Calculated properties

Within r2SCAN, the C_Ge–C_Ge complex in diamond-cubic germanium in Fd-3m (net magnetization 0 μB (q = 0), 1 μB (q = -1)) (remark: the pair isn't bound at some charges; one vibration describes it poorly; such values missed their lab check) is found to have a ħΩ (charge 0, 0/-1 configuration coordinate) of 52 meV and a ħΩ (charge -1, 0/-1 configuration coordinate) of 14 meV.

The reaction O-SiHMe2* + NH3 → O-SiMe2(NH2)* + H2 (co-reactant's ligand exchange; following O-H* + SiH2Me2 → O-SiHMe2* + H2; the grafted Si is bonded to one O of the surface) on α-cristobalite SiO2(101) with 4.9 single silanols per nm² (1.63 nm² cell) was studied in r2SCAN+rVV10, where its energy of the slab's highest occupied state with respect to vacuum prior to reaction equals -7.60 eV, its energy of the slab's lowest unoccupied state relative to the vacuum level before reaction equals -1.40 eV and its outward dipole moment of the cell at the transition state relative to the unreacted surface equals 0.47 e Å.

Within r2SCAN + Kubo-Greenwood on PBEsol geometries, randomly placed Pt atoms on Ti sites in titanium disilicide in Fddd (concentration 36% on the titanium sublattice, 11.9 per 100 sites overall, frozen ions, orientationally averaged) (remark: many defects may have changed form on relaxing; a cell changed shape, which a film might not allow) is found to have a residual (zero-temperature) resistivity of 223 micro-ohm cm and a residual electrical resistivity normalized by defect concentration of 19 μΩ cm per % of sites.

Within r2SCAN, an isolated Mg atom dissolved in a-SiOC (9% C, no H) (total cell charge +2, mean over cells of the lowest-energy site) (remark: this method missed its lab check; the glass is a bond-switching model) is found to have a dNN of Mg of 1.95 Å.

Within r2SCAN+rVV10, one N2 molecule in amorphous GeO2 (remark: not checked against measurements; a learned potential made the glass; in some cells the top is approximate, as no saddle converged) is found to have a median of ETS − E_gas for permeation over 5 cells (TS: highest point of the easiest path through the glass, gas: free-gas reference state) of 0.65 eV, a ZPE-corrected permeation barrier (highest point on the lowest-barrier path through the glass, relative to the free gas, median of 5 cells) of 0.70 eV, a median migration energy Em of 5 model cells (deepest site to the peak of the lowest-barrier path across the glass) of 0.94 eV and an activation energy for diffusion with ZPE correction (peak of the most favourable route through the glass, measured from the lowest-energy site, median across 5 cells) of 0.97 eV.

Within LAK on r2SCAN geometries, an O atom (bonded to 4 In at 2.12 to 2.31 Å) in amorphous In-Ga-Zn oxide (In:Ga:Zn = 10:1:1) (defect-free, quenched sample 5) (remark: such values missed their lab check; a learned potential made the glass) is found to have a NQCC C_Q for ¹⁷O of 2.22 MHz.

The Si_As–Li_i complex in ZB gallium arsenide (charge 0, C3v symmetry, local vibrational mode: the 3rd highest of 4, shared by the defect's Si and Li, 2-fold degenerate) was studied in RPBE at r2SCAN's lattice, where its harmonic frequency calculated in the 64-atom host supercell with one k-point equals 357 1/cm.

Within r2SCAN+rVV10//rev-vdW-DF2, the NH* + O* → OH* + N* step on the Al-terminated (100) facet of NiAl (remark: not checked against measurements) is found to have a reaction energy with each species adsorbed separately of 0.00 eV.

The reaction Zn-O + HCl → Zn-Cl + H-O of one molecule with one Zn-O bond in amorphous InGaZnO4 (at one 1.98 Å bond picked as typical, with the attacked Zn bonded to 4 O, and the leaving O to 3 Zn and 1 In at angles of 86°, 109° and 114° to the bond) was studied in r2SCAN+rVV10 (remark: this method missed its lab check on reaction energies; a learned potential made the glass; other bonds change too; the search is unsure in glasses with a metal; the molecule falls apart with no barrier; the attacked bond doesn't fully break; includes a lasting rearrangement of the glass), where its reaction free energy (25 °C, 1 bar of each gas) equals 1.27 eV, its reaction free energy (400 °C, 1 bar of each gas) equals 1.87 eV and its reaction free energy (900 °C, 1 bar of each gas) equals 2.66 eV.

Within r2SCAN+rVV10, Pca2₁ HfO2 with 12.5% Sc on cation sites, compensated by vacancies on 3.12% of O sites (ε = -2% (biaxial), (111) film, Hf28Sc4O62 SQS supercell, uniform P reversal, spacer and polar layers trading places) (remark: this method missed its lab check; real films switch at far lower fields) is found to have an Ec,int from the path's maximum slope, forward direction of 16.1 MV/cm and an intrinsic coercive field from max. dE/dP along the path, backward switching of 7.9 MV/cm.

Within r2SCAN+rVV10, the etch step (*C)2(*CH)CH + HCl(g) → (*C)(*CH)CHCl + *CH (HCl breaking the C-C back bond) on C(100)-(2×1) diamond surface bearing two H per surface dimer, one on each atom (computational cell spanning 1.01 nm² in the surface plane) (remark: not checked against measurements) is found to have a ΔE_ads prior to reaction (< 0 when bound) of -0.15 eV, a ΔE (separated reactants → product) of 3.37 eV and an E(product) − E(separated reactants) at the best site found of 3.30 eV.

The reaction Si-N + H2S → Si-SH + H-N of one molecule with one Si-N bond in a-SiOCN containing 11 at.% H (Si40O40N18C10H14 cell) (one representative 1.74 Å bond, attacked Si coordinated by 2 O and 2 N, leaving N by 3 Si at 107° and 124° to that bond) was studied in r2SCAN on r2SCAN+rVV10 geometries (remark: barely checked against measurements; the glass is a bond-switching model; probably about 0.2 eV too low, to judge by coupled cluster on molecules), where its barrier height ΔE‡ relative to the infinitely separated molecule and glass equals 2.52 eV and its E_act with respect to the molecule's most favorable state next to the bond equals 2.81 eV.

Within r2SCAN, Li diffusing by the vacancy mechanism in titanium silicon carbide in P6_3/mmc (occupying the Si lattice site, associated with a missing Si atom) (remark: this method missed its lab check; diffusion in real samples may be far faster) is found to have a Q with thermal equilibrium vacancies (relative to bulk Si) of 3.00 eV.

The Va_O defect in zircon-type ZrSiO4 (μ_tot(q = -1) = 1 μB, μ_tot(q = -2) = 0 μB, q = -1 in a metastable atomic configuration) was studied in HISS (remark: the spin is unsure), where its configuration coordinate displacement ΔQ for the -1/-2 transition equals 2.80 amu^½ Å and its maximum atomic displacement between charge states -1 and -2 equals 0.26 Å.

Within r2SCAN, indium phosphide in P6_3mc (B4 structure, fully relaxed (pure) shear in the (10-10)[-12-10] system) is found to have a true stress in shear at 21% strain of 5.42 GPa, a true stress in shear at 24.5% strain of 5.73 GPa, a true stress in shear at 28% strain of 5.89 GPa, a true stress in shear at 31.5% strain of 5.85 GPa and a true stress in shear at 35% strain of 5.35 GPa.

an extra Ni atom in amorphous Zn2SiO4 (charge +2, mean over cells) was studied in PBEsol on r2SCAN geometries (remark: not checked against measurements; a learned potential made the glass), where its Em for migration 10 Å away from the lowest-energy site equals 2.20 eV.

The reaction 1/2 O2(g) → O(surface) on clean Ag(100) surface after uptake of 0.8 O atoms/nm² (simulation cell with a 1.33 nm² cross-section parallel to the surface) was studied in r2SCAN+rVV10 (remark: this method missed its lab check), where its mean reaction energy between zero coverage and this coverage equals -1.01 eV.

Within TASK on r2SCAN geometries, GaP (F-43m) with Be on 6.25% of the Ga sites (1.5×10²¹ cm⁻³) (periodic array of neutral dopants, at the undoped r2SCAN lattice, no spin-orbit coupling) (remark: not checked against measurements) is found to have a height of the L valley above the bottom of the conduction band in the pure host of 0.239 eV, a L-valley energy shift with respect to the CB edge due to doping of -0.015 eV, a CBM-referenced Gamma-valley energy of the dopant-free host of 0.808 eV and a dopant-induced change in the offset of the zone-center conduction valley from the band edge of -0.008 eV.

In-Y co-doped h-BN-like AlN (16.7% In, 16.7% Y of cation sites), constrained to be planar (zero stress, one Al32In8Y8N48 special quasirandom structure (SQS)) was studied in r2SCAN+rVV10 (remark: not checked against measurements), where its lattice parameter a equals 3.473 Å and its unit-cell dimension along the c axis equals 4.503 Å.

An In atom (neighbours O at 2.08, 2.12, 2.12, 2.17 and 2.33 Å; nearest metal In at 3.18 Å; 2.23 Å from the defect) at an O vacancy with one H 3.7 Å away (charge 0; as H on metal; the missing O was bonded to 3 Ga; the metals nearest to the vacant site are Ga at 1.7 Å, In at 2.2 Å, In at 2.3 Å, In at 3.0 Å and Ga at 3.4 Å) in amorphous indium-gallium oxide (1:2 In:Ga) was studied in r2SCAN (remark: not checked against measurements; a learned potential made the glass; this method's Ga and In couplings were 30 to 70% too small in two measured radicals; the isotropic part lacks core polarization; this form is never the stable one in HSE06), where its A_iso(¹¹⁵In) equals 372 MHz, its ¹¹⁵In HFCC (smallest-magnitude principal component) equals 351 MHz, its ¹¹⁵In hyperfine coupling tensor principal component (intermediate in magnitude) equals 353 MHz and its largest-magnitude principal value of the ¹¹⁵In hyperfine tensor equals 411 MHz.

one Ca atom on free-standing monolayer 1H-MoSe2 with two neighbouring empty Se columns (where it lands, in a periodic sheet of 77 atoms) was studied in r2SCAN+rVV10, where its energy of the highest occupied state referenced to the atom-side vacuum level equals -4.84 eV and its energy of the lowest unoccupied state referenced to the atom-side vacuum level equals -4.19 eV.

Within r2SCAN, Ia-3 In2O3 with 9.5×10²⁰ Br atoms/cm³ occupying 2.08% of the O positions (without spin-orbit coupling, periodic arrangement of neutral dopant atoms, undoped bulk r2SCAN cell dimensions) (remark: not checked against measurements) is found to have an Ω_cell × rms electron–dopant matrix element Mkk′ for k and k′ 0.62 Å⁻¹ apart at 1.21 eV from the band edge of 24 eV Å³.

the (CH3)3CNH2 adsorbate on Ir(111) precovered with ethylcyclopentadienyl at an areal density of 1.9 nm⁻² (1.61 nm² of surface per periodic cell) was studied in rev-vdW-DF2, where its sum of net atomic Bader charges over the adsorbate equals 0.17 e, its change in work function due to adsorption equals -0.33 eV and its highest adsorbate normal-mode frequency (harmonic approximation) equals 3321 1/cm.

Within LC-ωPBE-D3(BJ)/SMD//B3LYP-D4, the aqueous reaction H3PO4 + Sc(OH)2(OScCl2(H2O))(H2O) → ScCl2(OP(O)(OH)2)(H2O) + Sc(OH)3(H2O) (solutes in molecular (undissociated) form, 1 M in pure water, implicit solvation only) (remark: checked against only a few measurements) is found to have a free energy of reaction ΔGr (T = 25 °C) of 8.7 kJ mol⁻¹.

Within r2SCAN, Hf migration by the vacancy mechanism in TaSi2 in P6222 (on Ta's site, paired with a vacancy of Ta, rich limits set by the pure elements or spontaneous vacancies, ignoring other compounds) (remark: this method missed its lab check; an upper bound; diffusion in real samples may be far faster) is found to have a Ta-rich activation energy for diffusion via equilibrium vacancies of 9.10 eV and a Si-rich activation energy for diffusion via equilibrium vacancies of 7.72 eV.

Within r2SCAN molecular dynamics, the recoil ejection of F from the surface of initially bare Al(100), then modified (added F: 6.3 per nm²) (kick along the outward normal to the F atom, which has 1 F-Al bond to the surface and is outermost, 1.27 nm² cell at 0 K, one trajectory after a recoil of 8.199 eV) is found to have a perpendicular kinetic energy E⊥ of F at 6.16 fs of 6.32 eV, a perpendicular kinetic energy E⊥ of F at 13.51 fs of 4.14 eV, a perpendicular kinetic energy E⊥ of F at 21.03 fs of 2.78 eV, a perpendicular kinetic energy E⊥ of F at 32.28 fs of 1.76 eV, a perpendicular kinetic energy E⊥ of F at 45.99 fs of 1.29 eV and a perpendicular kinetic energy E⊥ of F at 58.79 fs of 1.14 eV.

The etch step *Ti + *OH + HF(g) + NH3(g) → *Ti-F + H2O(g) + NH3(g) (HF turning OH into H2O, with NH3 as the proton's relay, with its F going to Ti) on hydroxylated SrO-terminated (001) surface of tetragonal SrTiO3 with 3.3 Sr–Sr bridging OH/nm² and 3.3 lattice OH/nm² (simulation cell with a 1.21 nm² cross-section parallel to the surface) was studied in HSE06-D3(BJ)//r2SCAN+rVV10 (remark: not checked against measurements; a better way to the gas may need less; a higher saddle may lie on the way; the saddle covers only a later part of the step; the surface is metastable, as it has a lower form), where its effective barrier including desorption, defined as the largest rise from any state to a later state equals 2.54 eV.

The reaction Ag* + Cl* + CH3OH(g) → Ag(OCH3)* + HCl(g) at a top Ag atom (originally bonded to 4 Cl) on AgCl(100) surface (simulation cell with a 1.81 nm² cross-section parallel to the surface) was studied in r2SCAN+rVV10 (remark: not checked against measurements; the whole slab distorted, so it may not be the real surface), where its reaction energy for uptake of the ligand equals 1.31 eV.

the gas-phase protolysis Co(EtCp)2 + HCl → Co(EtCp)Cl + EtCpH (EtCpH: 1-ethylcyclopentadiene) was studied in transition-state theory with Eckart tunneling on ωB97M-V//ωB97X-D3(BJ) (remark: this method missed its lab check on rates; part of the path wasn't followed, so the barrier may be higher; needs a change of spin, so may be far slower), where its log10 P_rxn per collision at 100 °C, quartet path, k∞ limit equals -10.9, its log10 P_rxn per collision at 200 °C, quartet path, k∞ limit equals -9.3, its log10 P_rxn per collision at 300 °C, quartet path, k∞ limit equals -8.3 and its log10 P_rxn per collision at 400 °C, quartet path, k∞ limit equals -7.6.

The Ca_Hf–N_O complex in baddeleyite-type hafnium oxide (charge +1, spin 1, on the O site with 3 Hf at a mean 2.08 Å, about C1 symmetry, nucleus: Hf with 6 O at 2.04 to 2.20 Å and 1 N at 2.30 Å, 2.3 Å from the atom with the most spin) was studied in PBEsol on HSE06 geometries (remark: the isotropic part lacks core polarization), where its A_iso(¹⁷⁷Hf) equals 11.8 MHz and its axial part (A∥ − A_iso)/2 of the ¹⁷⁷Hf hyperfine tensor equals 3.70 MHz.

The C_O–Ga_In complex in cubic indium oxide (most favourable atomic arrangement for each defect charge) was studied in HSE06 (remark: not checked against measurements), where its V_rel (q = +3, EF = VBM) equals 15.9 Å³ and its V_rel (q = +3, EF = CBM) equals 33.7 Å³.

Within r2SCAN with HSE06 band edges, the Cl_i defect in zirconia in Pca2_1 (remark: a lower state may be missing; the guest may have taken a host atom's site; the carriers may be the host's own; a charge may not be stable; the host's gap may be too narrow; the carriers probably lie mostly on the host's atoms) is found to have a transition level ε(3-/2-) measured from the VBM of 5.19 eV and a transition level ε(3-/2-) measured down from the CBM of 0.31 eV.